First-principles data

Cu substituting for Al at the coincidence interface of RuAl(110) with Ti(0001) (substituting on the most open Al site, one solute atom per 1.26 nm², matched at 10:18 surface cells, rotated by 5.3°, Ti strained by -2.2% and -4.2%) was studied in r2SCAN (remark: not checked against measurements; an idealized interface, with no sites tried inside the Ti; a lower structure may exist; a lower, rearranged form isn't counted), where its energy change on moving the solute from a substitutional site in bulk RuAl to the segregation site equals -0.50 eV.

An In atom (bonded to 6 O; 3.95 Å from the defect) at an O vacancy holding one H (charge -1; as H on metal; the missing O was bonded to 3 In; nearest metals In at 1.7 Å, In at 1.9 Å, In at 2.2 Å, In at 3.3 Å and In at 3.7 Å) in amorphous indium zinc oxide with an atomic In:Zn ratio of 2:1 was studied in r2SCAN (remark: not checked against measurements; a learned potential made the glass; it may ionize in a larger cell; metals trap two of the electrons, and in HSE06 such forms are almost never as stable as charge +1; without the cell's charged background, about 0.2 eV higher per unit of positive charge; with the core hole its sign may differ), where its initial-state In 1s core-level shift (CLS) from the mean In binding energy in the defect-free film equals -0.15 eV and its ΔEB(In 1s, initial state) with respect to the same site in the defect-free cell equals 0.02 eV.

Within r2SCAN, an O atom (bonded to 4 Zn; 2.74 Å from the defect) at an O vacancy with one H 2.9 Å away (charge -1; as H on metal; the missing O was bonded to 4 Zn; the metals nearest to the vacant site are Zn at 1.1 Å, Zn at 1.6 Å, Zn at 2.2 Å, Zn at 3.2 Å and Zn at 3.3 Å) in amorphous 1:1:4 indium-gallium-zinc oxide (remark: not checked against measurements; a learned potential made the glass; metals trap two of the electrons, and in HSE06 such forms are almost never as stable as charge +1; includes a lasting rearrangement of the glass; without the cell's charged background, about 0.2 eV higher per unit of positive charge; with the core hole its sign may differ) is found to have an initial-state O 1s core-level shift (CLS) from the mean O binding energy in the defect-free film of -0.17 eV and a ΔEB(O 1s, initial state) with respect to the same site in the defect-free cell of 0.04 eV.

Within rev-vdW-DF2, on Rh(100), the step SiH3OC(CH3)(CHC(CH3)(O))(a) → acac(a) + SiH3(a) (acac: acetylacetonate) (remark: this method missed its lab check; it probably has a faster way to split; only an estimate, as no saddle converged; a reactant or product has no intact minimum) is found to have an apparent activation barrier, referenced to the gas-phase reactant of -1.02 eV.

Within RPBE//rev-vdW-DF2, SiH3SiH2SiH2_ad on the mixed Co–Si termination of CoSi(100) already covered by Si adatoms at an areal density of 13.7 nm⁻² (lateral cell area: 1.17 nm²) (remark: the same calculation in rev-vdW-DF2 missed its lab check on clean surfaces; an adsorbate has partly split; an adsorbed state may be short-lived; the clean surface was searched harder than the layer) is found to have a change in adsorption energy relative to the clean surface (positive = weaker binding) of 1.77 eV.

Within HSE06 on r2SCAN geometries, nitrogen on the boron site at the undissociated screw dislocation in cubic boron nitride [F-43m] (b = 1/2⟨110⟩, u = ⟨110⟩, minimum-energy core found, linear defect density of one per 10.2 Å) (remark: not checked against measurements) is found to have a thermodynamically stable defect charge state at the core, midgap Fermi level of -1 e, a lowest-formation-energy charge state in the bulk crystal, EF at midgap of 0.00 e, a (0/-1) transition level above the bulk valence band maximum for the defect at the dislocation core of 2.71 eV, a (-1/-2) transition level above the bulk valence band maximum for the defect at the dislocation core of 4.07 eV, a charge transition level ε(+2/+1) in the bulk, relative to the VBM of 1.44 eV and a charge transition level ε(+1/0) in the bulk, relative to the VBM of 2.81 eV.

An Al atom (bonded to 5 O at 1.81 to 2.05 Å; 1.8 Å from the defect's centre; 1.7 Å into the amorphous Al2O3 from the interface) at an O vacancy (charge +1; spin moment 1 μB; 0.1 Å into the amorphous Al2O3 from the interface) in a stack of all-amorphous ZrO2-on-Al2O3 stack was studied in PBEsol ΔSCF on HSE06 geometries (remark: atoms' shifts narrowly missed their lab check; one small model of the interface; atoms move off their sites; the defect has rebonded away from its first site; the frozen core made Al's shifts 12% off in test molecules), where its initial-state part of the defect-induced Al 2p BE shift (same atom, with vs. without the defect) equals 0.41 eV and its core-hole screening contribution to the Al 2p shift with respect to the same atom in the absence of the defect equals -0.03 eV.

A random atom in amorphous 3:1:1 indium-gallium-zinc oxide (without defects) was studied in r2SCAN ΔSCF (remark: not checked against measurements; a learned potential made the glass), where its average O 1s binding energy shift of 64 sites with respect to the O average in the defect-free film equals -0.01 eV, its O 1s core-level binding energy shift relative to the O average in the defect-free film (minimum over 64 sites) equals -0.74 eV, its ΔBE(O 1s) relative to the O mean in the defect-free film (max of 64 sites) equals 0.94 eV, its dispersion (1 s.d.) of oxygen 1s core-level shifts among 64 sites equals 0.39 eV, its site-averaged oxygen 1s core-electron binding energy shift (ΔCEBE) for the 15 sites bonded to 2 indium and 1 gallium atoms, relative to the oxygen mean in the defect-free film equals 0.00 eV and its O 1s core-level shift (CLS) averaged over the 7 sites with 2 In, 1 Ga and 1 Zn as bonded neighbours, referenced to the mean O binding energy in the defect-free film equals 0.20 eV.